Calculated properties

| Formula | Symmetry | System | Theory | Remark | Result |
|---|---|---|---|---|---|
| MgCuPd2 | P4/mmm | - | MS1 | doubtful | density of states within about 0.2 eV of the Fermi level 0.286 states/eV per atom |
| hexagonal Sc3AlC | P63/mmc, #194 | cell parameters taken from Sc3AlO | r2SCAN+rVV10 | - | density of states within about 0.2 eV of the Fermi level 0.333 states/eV per atom |
| monoclinic ZnInGe3 | Cm, #8 | - | HSE06 | doubtful | density of states within about 0.2 eV of the Fermi level 0.251 states/eV per atom |
| rhombohedral In2BiSe | R-3m, #166 | - | r2SCAN | - | density of states within about 0.2 eV of the Fermi level 0.370 states/eV per atom; mean Fermi velocity 9.079 10⁵ m/s; shear modulus (Hill average) 16.60 GPa; Young's modulus (Hill average) 44.97 GPa; elastic constant C11 70.83 GPa; elastic constant C12 40.58 GPa |
| tetragonal Sc2SiSe | P4/mmm, #123 | - | PBEsol | - | density of states within about 0.2 eV of the Fermi level 0.249 states/eV per atom; mean Fermi velocity 4.904 10⁵ m/s; Drude plasma energy (mean over directions) 3.245 eV; Drude plasma energy (in the basal plane) 3.148 eV; Drude plasma energy (along c) 3.433 eV; resistivity times mean free path, ρλ (mean over directions) 27.02 10⁻¹⁶ Ω m² |
| hexagonal ZrNi2Ag3 | P6/mmm, #191 | cell parameters taken from ZrNi2Zn3 | r2SCAN+rVV10 | - | density of states within about 0.2 eV of the Fermi level 0.519 states/eV per atom; largest spin moment on one atom 0.000 μB |
| rhombohedral ordered GaAs0.2Sb0.8 | R3m, #160 | - | LDA | - | density of states within about 0.2 eV of the Fermi level 0.034 states/eV per atom |
| 1T-titanium diselenide | P-3m1, #164 | - | rVV10 | - | density of states within about 0.2 eV of the Fermi level 0.335 states/eV per atom; mean Fermi velocity 3.326 10⁵ m/s |